DFT results

At the rev-vdW-DF2 level, the reaction AlH₂(acac)* → AlH(acac)* + H* on Mo(110) (acac: acetylacetonate) shows an Al-H bond length in the transition state (breaking bond) of 2.23 Å, an abs(ν_imag) at the TS, rigid slab of 424 cm-1, a net QTAIM charge on the adsorbate in the transition state of -1.49 e and a ΔE_ZPE‡ for the forward reaction of -0.06 eV. According to rev-vdW-DF2, H₂O* → OH* + H* on Ru(0001) precovered with 5.9 C₂H₅/nm² (1.02 nm² cell) (remark: this method missed its lab check on clean surfaces' barriers; it binds differently on the clean surface) has a TS energy shift, covered minus clean surface, gas-referenced of 0.25 eV. At the PBEsol on rescaled r2SCAN geometries level, an isolated [100] wire in vacuum, 0.99 nm in diameter, of TaN [#225] (32 atoms per repeat, as Ta16N16) (remark: functionals differ widely on its moments) shows a largest local magnetic moment on any atom of 0.00 μ_B. According to r2SCAN on HSE06 geometries, Mn on the Si site in zinc-blende Si₀.₅Ge₀.₅ (an ordered alloy, charge -2, spin 5/2, about Td symmetry, nucleus: Ge with 3 Si at 2.37 Å and 1 Mn at 2.46 Å, 2.46 Å from the atom with the most spin, mean of 4 alike) (remark: a mean over unlike nuclei or directions; the isotropic part lacks core polarization) has a ⁷³Ge Fermi contact hyperfine interaction of 4.47 MHz and an anisotropic ⁷³Ge hyperfine coupling constant b (A∥ = a + 2b) of 0.02 MHz. According to rev-vdW-DF2, the reaction BH₃* → BH₂* + H* on Rh(111) precovered with 1.3 hfac per nm² (1.57 nm² cell, hfac: hexafluoroacetylacetonate) (remark: this method missed its lab check on clean surfaces' barriers; any barrier to entering the layer is left out) has an ETS relative to the gas-phase reactant of -2.59 eV. According to LAK on r2SCAN geometries, an O atom (bonded to 2 In and 1 Ga; 3.26 Å from the defect) at an O vacancy with one H 3.9 Å away (charge -1; as H on metal; the missing O was bonded to 2 In and 1 Zn; the metals nearest to the vacant site are Ga at 1.1 Å, Zn at 1.8 Å, Zn at 2.0 Å, In at 3.3 Å and Zn at 3.4 Å) in amorphous In-Ga-Zn oxide (In:Ga:Zn = 3:1:1) (remark: such values missed their lab check; a learned potential made the glass; it may ionize in a larger cell; metals trap two of the electrons, and in HSE06 such forms are almost never as stable as charge +1) has a nuclear quadrupole coupling constant C_Q of ¹⁷O of -3.49 MHz. According to LDA on r2SCAN+rVV10 geometries, a shorted FeCAP made of (001)-oriented Pca21 HfO₂ and (111)-oriented, titanium-terminated TiN electrodes (8 cation planes thick, rock-salt TiN strained to fit the film, abrupt single-domain model, polarization counted from cubic fluorite, with 1/2 O removed for each outermost cation at its top interface, polarized toward the top interface) (remark: not checked against measurements; includes any change in the interface's reconstruction) has a reduction energy of the stoichiometric interface (relative to O₂ at 0 K, uncorrected) of 5.63 eV per O removed. According to r2SCAN, zinc blende AlN with C on 2.08% of the anion sites and O on 2.08% of the anion sites (stress-free, Al48CN46O cell) (remark: not checked against measurements) has a ΔE relative to wurtzite of 50.4 meV per formula unit. At the optB86b-vdW on r2SCAN geometries level, Be diffusing by the vacancy mechanism in Ir [#225] (on Ir's site, paired with a vacancy of Ir) (remark: the same calculation in r2SCAN missed its lab check on differences between solutes) shows a Q with thermal equilibrium vacancies of 3.53 eV and a diffusion activation energy at constant vacancy concentration of 1.78 eV. According to r2SCAN on r2SCAN+rVV10 geometries, one Xe atom in hydrogenated amorphous silicon (a-Si:H) containing 10% hydrogen (H₁₂Si₁₀₈ supercell) (at one cell's lowest site, centred 2.47 Å from the nearest atom of the undisturbed glass, closest contact Xe to H 2.77 Å) (remark: not checked against measurements; a learned potential made the glass) has a binding energy of the dissolved species in the host (free gas as zero, negative if bound) of 0.38 eV. According to r2SCAN+rVV10 on rescaled r2SCAN geometries, Br bound to the Al vacancy in Ni₂Al₃ [#164] (the lowest of the inequivalent Al sites) (remark: not checked against measurements; the lowest interstitial has a host atom off its site, which may take a high barrier to reach; includes the vacancy's move to another kind of site) has a log₁₀ cv for 50% Br trapping at 100 °C (cv in vacancies per host atom) of -46.5, a log₁₀ cv for 50% Br trapping at 400 °C (cv in vacancies per host atom) of -26.0 and a log₁₀ cv for 50% Br trapping at 800 °C (cv in vacancies per host atom) of -16.4. According to harmonic transition-state theory on rev-vdW-DF2, the reaction Hf(N(CH3)2)CpN* → Hf(N(CH3)2)(Cp)* + N* on Hf/N-terminated HfN(100) (remark: this method missed its lab check on barriers) has a decadic logarithm of the forward rate coefficient in s⁻¹ at 200 °C of -15.0, a decadic logarithm of the forward rate coefficient in s⁻¹ at 300 °C of -10.1, a decadic logarithm of the forward rate coefficient in s⁻¹ at 400 °C of -6.7 and a common logarithm of the rate constant of the back reaction in s⁻¹ per site, at 300 °C and unit coverages of 9.6.